Computed values

Task: estimate the DFT-r2SCAN result for LiMn$_{6}$In$_{2}$Ga$_{2}$Sn$_{2}$ (space group No. 38).
Answer: D$_{calc}$ 6.81 g/cc, energy above the lowest-energy combination of other phases 39 meV atom⁻¹, atomisation energy per atom 3.05 eV per atom and density of states at the Fermi level 0.36 per eV per atom

Task: estimate the r2SCAN+rVV10 result for TlCuMn$_{2}$Te$_{4}$ (space group No. 46).
Answer: D$_{calc}$ 7.00 g/cc, energy above the lowest-energy combination of other phases 96 meV atom⁻¹, atomisation energy per atom 3.22 eV per atom and density of states at the Fermi level 0.34 per eV per atom

Task: estimate the DFT-PBE result for silver(I) iodide (space group No. 216).
Answer: D$_{calc}$ 5.36 g/cc, energy above the lowest-energy combination of other phases -74 meV atom⁻¹ and atomisation energy per atom 2.19 eV per atom
Measurements on it find a density of 5.69 g/cm³ (miersite, cubic, 298 K, X-ray cell volume). Measurements on AgI (phase not stated) find a cohesive energy of 453.23 kJ/mol (enthalpy of atomisation at 298.15 K).

Q: What does DFT-r2SCAN give for LiGe (space group No. 131)?
A: The D$_{calc}$ is 4.22 g/cc, the energy above the lowest-energy combination of other phases is 88 meV atom⁻¹, the atomisation energy per atom is 2.94 eV per atom and the density of states at the Fermi level is 0.33 per eV per atom.
In experiments on LiGe (I41/a), the density is 3.75 g/cm³.

Q: What does r2SCAN+U give for Na3FeF6 (space group P21/c)?
A: The D$_{calc}$ is 3.21 g/cc and the energy above the lowest-energy combination of other phases is -31 meV atom⁻¹.

Q: What does DFT-PBEsol give for tribarium diarsenide (space group No. 122)?
A: The D$_{calc}$ is 5.18 g/cc.
In experiments on Ba3As2 (phase not stated), the density is 4.1 g/cm³ (288 K).

Task: estimate the DFT-PBE result for zinc silicofluoride (space group No. 148).
Answer: D$_{calc}$ 3.57 g/cc, energy above the lowest-energy combination of other phases 19 meV atom⁻¹ and atomisation energy per atom 4.39 eV per atom

Task: estimate the DFT-PBE result for CrMo2O6 (space group P21/c).
Answer: D$_{calc}$ 5.79 g/cc, energy above the lowest-energy combination of other phases 31 meV atom⁻¹, atomisation energy per atom 5.87 eV per atom and density of states at the Fermi level 0.29 per eV per atom